compound & symmetry & case & method & remark & result \\
\hline
ZnPbBi2 & P4/mmm & - & PET-OMat-S (machine-learned potential) & - & volume 28.5 Å³ per atom \\
NiVSi & F-43m, cubic & - & PBEsol & - & volume 13.4 Å³ per atom \\
In3AsSb2 & I-4m2 & -0.75% biaxial strain in the (100) plane & PBEsol & - & energy relative to the unstrained cell 0.968 meV/atom; mean in-plane stress, positive in tension -0.650 GPa \\
Pt6FeMn & P4/mmm, tetragonal & biaxial ε∥ = -0.8%, (100) plane & PBEsol & - & volume 14.3 Å³ per atom \\
Nb3Ta2N5 & P-6m2, hexagonal & biaxial ε∥ = +0.8%, (0001) plane & PBEsol & - & strain normal to the (0001) plane -0.294 % \\
ZrTe & Fm-3m, cubic & - & PBEsol & doubtful & mean Fermi velocity 5.559 10⁵ m/s \\
TbIrSi2 & Immm & -3% uniaxial strain along [100], other dimensions held & PBE & - & calculated band gap 0.00 eV \\
RuNi3Si4 & R3 & - & PET-OMat-S (machine-learned potential) & - & formation energy -0.50 eV per atom \\
MoWSe4 & - & free-standing 2D crystal & PBE & doubtful: the gap is so narrow that the bands may be crossed or inverted & calculated band gap 0.02 eV \\
WMoS2Te2 & - & sheet, +3% biaxial strain in its plane & LDA & - & electron affinity 4.52 eV \\
Al4PAs3 & Cm & - & GFN1-xTB (tight binding) & - & volume 21.5 Å³ per atom \\
Ge2SbAlS5 & - & free-standing 2D crystal, both in-plane lattice constants changed by -0.8% & PBEsol & - & mean distance to the nearest neighbour 2.566 Å; height between the outermost atoms 12.35 Å; shortest distance from S to its first shell of neighbours 2.365 Å; longest distance from S to its first shell of neighbours 2.847 Å \\